Computed values

Sr₉Sn₃O₂ (P3̄m1), (101̄0) surface, top layer a half-occupied layer of Sr, then SrSnO, 2 Sr and SrSn | r2SCAN meta-GGA | calculated surface gap: 0.00 eV
Mg(OH)F (Pnma), (0 0 1) surface, top layer H, then a half-occupied layer of F, O and 2 Mg | r2SCAN meta-GGA | calculated surface gap: 5.37 eV
AgB₂S₄O₁₆ (P1̄), (1 0 0) surface, top layer O, then SO₂ | r2SCAN meta-GGA | calculated surface gap: 0.99 eV
Al₂Si₂O₅(OH)₄ (Cc), (0 1 0) surface, top layer SiO (out of AlSiO₂H), then O, O, H, AlOH (out of AlSiO₂H) and SiO₂ | r2SCAN+rVV10 | calculated surface gap: 4.72 eV
SrP₇ (P2₁/c), (1 0 2̄) surface, top layer Sr, then P | r2SCAN meta-GGA | calculated surface gap: 1.26 eV
ordered Ba₀.₂₅Sr₀.₂₅Ca₀.₅S (Imma), (1 1 0) surface, top layer BaSrCa₂S₄, then BaSrCa₂S₄ | r2SCAN+rVV10 | calculated surface gap: 2.50 eV
Cu₂ZnSiTe₂Se₂ (C2), (1 0 0) surface, top layer a half-occupied layer of Cu, then Te | r2SCAN meta-GGA | calculated surface gap: 0.72 eV
ZnVO₃ (Cmcm), (1 1 0) surface, top layer Zn, then 3 O | r2SCAN+U | calculated surface gap: 2.04 eV